Calculated properties

We ran DFT (r2SCAN) on ZnIn2GeP4 (space group I-42m) and found that its mass per unit volume is 4.49 g/cm3, its ΔE vs. competing phases is 30 meV per atom and its atomisation energy per atom is 3.27 eV atom⁻¹.
We ran DFT (r2SCAN) on the (10-10) surface of Tc2Os3C (space group P-3m1) and found that its specific surface energy is 3.48 J/m^2.
When In2Te4S (space group P-1) (temperature: 300, bands: hse06, carriers: electrons, doping: 19) is calculated with phonons at Γ and the response to a field (r2SCAN+rVV10), the static dielectric constant used in AMSET is 33.6 and the effective polar phonon energy is 16 meV.
When KVCl6 (space group C2/c) is calculated with DFT (r2SCAN), the net spin moment is 0.00 μB/atom.
When FeSi-type OsSi (space group P213) is calculated with DFT (r2SCAN), the E_form is -0.38 eV atom⁻¹. Experiment gives OsSi (P213) a formation enthalpy of -65.2 kJ/mol (298 K).
We ran DFT (r2SCAN) on La4Tl3 (space group R-3) and found that its mass per unit volume is 8.67 g/cm3, its ΔE vs. competing phases is 34 meV per atom, its atomisation energy per atom is 3.61 eV atom⁻¹ and its density of states at the Fermi level is 0.91 per eV per atom.
We ran DFT (r2SCAN) on ScTiTaMoC4 (space group P63mc) and found that its mass per unit volume is 7.95 g/cm3, its ΔE vs. competing phases is 70 meV per atom, its atomisation energy per atom is 7.25 eV atom⁻¹ and its density of states at the Fermi level is 0.09 per eV per atom.
We ran r2SCAN+rVV10 on In2SbTe (space group P4/mmm) and found that its net spin moment is 0.00 μB/atom.